When K$_3$BAs$_2$ (C2/c) is calculated with HSE06, the theoretical band gap is 2.11 eV. We ran HSE06 on MnScInS4 (Imma) and found that its theoretical band gap is 0.87 eV. When SmBiNi2O6 (R3) is calculated with r2SCAN+U (remark: 4f levels left out), the theoretical band gap is 1.12 eV. We ran r²SCAN on SrPdInGa (R3m) and found that its theoretical band gap is 0.00 eV. When LaAlH$_6$ (R$\bar{3}$m) is calculated with HSE06, the theoretical band gap is 3.36 eV. We ran r²SCAN on AuIn (P6$_3$/mmc) and found that its theoretical band gap is 0.00 eV. Experiment gives AuIn (phase not stated) a band gap of 0 eV (a metal, no gap). When K$_4$WO$_5$ (P$\bar{1}$) is calculated with HSE06, the theoretical band gap is 4.94 eV. When V$_3$SBr$_6$Cl (Cm) is calculated with r2SCAN+U+rVV10, the theoretical band gap is 1.00 eV. We ran HSE06 on Na$_2$LiTlBr$_4$ (Cmcm) and found that its theoretical band gap is 4.95 eV. We ran HSE06 on LiNd$_4$AgO$_8$ (Cmmm) (remark: 4f levels left out) and found that its theoretical band gap is 2.25 eV. We ran HSE06 on half-Heusler ScPdBi (F-43m) and found that its theoretical band gap is 0.35 eV. When K$_3$BiAs$_6$Se$_{12}$ (P$\bar{3}$) is calculated with r2SCAN+rVV10, the theoretical band gap is 1.70 eV. We ran r2SCAN+U on NiFe2(PO4)3 (R-3c) and found that its theoretical band gap is 0.00 eV. When Cs8PaO6 (R-3) is calculated with HSE06, the theoretical band gap is 0.00 eV. When K$_2$IrH$_6$ (Fm$\bar{3}$m) is calculated with r²SCAN, the theoretical band gap is 0.75 eV. When InNb$_2$F$_{11}$ (Ibam) is calculated with HSE06, the theoretical band gap is 3.26 eV. When FrLa$_2$CuS$_4$ (Cmcm) is calculated with HSE06, the theoretical band gap is 1.92 eV. When KOsCl$_6$ (R$\bar{3}$) is calculated with HSE06, the theoretical band gap is 2.15 eV. When Y$_6$RuBr$_{10}$ (P$\bar{1}$) is calculated with HSE06, the theoretical band gap is 0.67 eV. We ran HSE06 on RaThP$_2$ (R$\bar{3}$m) and found that its theoretical band gap is 0.84 eV. When Ce$_2$Ni$_4$GeSi$_3$ (P$\bar{4}$m2) is calculated with HSE06, the theoretical band gap is 0.00 eV. We ran HSE06 on Fe$_2$Pd$_8$Si (C2/m) and found that its theoretical band gap is 0.00 eV. We ran HSE06 on Pt$_2$SnSe$_6$ (C2/m) and found that its theoretical band gap is 1.01 eV. We ran r²SCAN on LaMg$_2$Ag$_2$ (I4/mmm) and found that its theoretical band gap is 0.00 eV. We ran r²SCAN on Sc2Cu6Zn (P-3m1) and found that its theoretical band gap is 0.00 eV. We ran r2SCAN+rVV10 on RaSeCl (Immm) and found that its theoretical band gap is 1.49 eV. We ran HSE06 on Rb$_2$PaNpO$_6$ (P4/mmm) and found that its theoretical band gap is 2.97 eV. When NaYbNiWO$_6$ (P2$_1$) is calculated with HSE06, the theoretical band gap is 4.20 eV. We ran r²SCAN on Nb$_3$Ge$_2$ (P4/mbm) and found that its theoretical band gap is 0.00 eV. When LiYMg2S4 (P2/m) is calculated with HSE06, the theoretical band gap is 2.72 eV. We ran HSE06 on PbSn$_2$Se$_2$S (Fmm2) and found that its theoretical band gap is 0.27 eV. When Ba$_2$PaAmO$_6$ (R$\bar{3}$m) is calculated with r²SCAN, the theoretical band gap is 0.69 eV.